{"compound": "SrBi", "space_group": "P4/mmm", "method": "r²SCAN+rVV10", "λ at the reflectance dip [nm]": 430, "reflectance at the dip minimum [%]": 20}
{"compound": "Sc5Au2Sb", "space_group": "I4/mcm", "method": "DFT-r2SCAN", "λ at the reflectance dip [nm]": 460, "reflectance at the dip minimum [%]": 35}
{"compound": "Mg3RhCu2", "space_group": "P-3m1", "method": "DFT-r2SCAN", "λ at the reflectance dip [nm]": 620, "reflectance at the dip minimum [%]": 58}
{"compound": "Hf3ZrN", "space_group": "Pm-3m", "method": "DFT-r2SCAN", "λ at the reflectance dip [nm]": 460, "reflectance at the dip minimum [%]": 47}
{"compound": "HfIr3B4", "space_group": "P63/m", "method": "DFT-r2SCAN", "λ at the reflectance dip [nm]": 440, "reflectance at the dip minimum [%]": 45}
{"compound": "Y3Ag3SnSe8", "space_group": "R-3m", "method": "r²SCAN+rVV10", "λ at the reflectance dip [nm]": 390, "reflectance at the dip minimum [%]": 28}
{"compound": "CeNi", "space_group": "Cmcm", "method": "DFT-r2SCAN", "λ at the reflectance dip [nm]": 560, "reflectance at the dip minimum [%]": 54}
{"compound": "YPtP", "space_group": "P63/mmc", "method": "DFT-r2SCAN", "λ at the reflectance dip [nm]": 390, "reflectance at the dip minimum [%]": 29}
{"compound": "Sc2Pt2Zn", "space_group": "Immm", "method": "DFT-r2SCAN", "λ at the reflectance dip [nm]": 400, "reflectance at the dip minimum [%]": 37}
{"compound": "Sc5Ni4Au", "space_group": "P4/mmm", "method": "DFT-r2SCAN", "λ at the reflectance dip [nm]": 550, "reflectance at the dip minimum [%]": 32}
{"compound": "Ta2NbS6", "space_group": "C2/m", "method": "r²SCAN+rVV10", "λ at the reflectance dip [nm]": 400, "reflectance at the dip minimum [%]": 17}
{"compound": "La3N2Cl", "space_group": "P63/mmc", "method": "DFT-r2SCAN", "λ at the reflectance dip [nm]": 530, "reflectance at the dip minimum [%]": 8}
{"compound": "Ti4InPN2", "space_group": "P-6m2", "method": "DFT-r2SCAN", "λ at the reflectance dip [nm]": 470, "reflectance at the dip minimum [%]": 49}
{"compound": "La3S5", "space_group": "P63/mcm", "method": "DFT-r2SCAN", "λ at the reflectance dip [nm]": 650, "reflectance at the dip minimum [%]": 17}
{"compound": "CaAl3Si", "space_group": "I4mm", "method": "DFT-r2SCAN", "λ at the reflectance dip [nm]": 700, "reflectance at the dip minimum [%]": 53}
{"compound": "TiNb3Al2C2", "space_group": "P3m1", "method": "DFT-r2SCAN", "λ at the reflectance dip [nm]": 560, "reflectance at the dip minimum [%]": 43}
{"compound": "Ni3Zn3Ge", "space_group": "R-3m", "method": "DFT-r2SCAN", "λ at the reflectance dip [nm]": 400, "reflectance at the dip minimum [%]": 28}
{"compound": "Sc2ZrRu3", "space_group": "P-3m1", "method": "DFT-r2SCAN", "λ at the reflectance dip [nm]": 750, "reflectance at the dip minimum [%]": 40}
{"compound": "LaZnAl3", "space_group": "I4mm", "method": "DFT-r2SCAN", "λ at the reflectance dip [nm]": 470, "reflectance at the dip minimum [%]": 58}
{"compound": "Hf4NbSn3", "space_group": "I4/mcm", "method": "DFT-r2SCAN", "λ at the reflectance dip [nm]": 560, "reflectance at the dip minimum [%]": 42}
{"compound": "Hf4ZnSnC2", "space_group": "P-6m2", "method": "DFT-r2SCAN", "λ at the reflectance dip [nm]": 400, "reflectance at the dip minimum [%]": 38}
{"compound": "Ba2In3Ga4Sn", "space_group": "P-4m2", "method": "DFT-r2SCAN", "λ at the reflectance dip [nm]": 650, "reflectance at the dip minimum [%]": 58}
{"compound": "Mg3ZrIr4", "space_group": "Im-3m", "method": "DFT-r2SCAN", "λ at the reflectance dip [nm]": 750, "reflectance at the dip minimum [%]": 46}
{"compound": "ZrSb", "space_group": "P63/mmc", "method": "r²SCAN+rVV10", "λ at the reflectance dip [nm]": 410, "reflectance at the dip minimum [%]": 42}